| crystal | space group | functional | calculated energy gap [eV] |
|---|---|---|---|
| Rb2TlCeSe4 | P2/m | r2SCAN+rVV10 | 0.0 |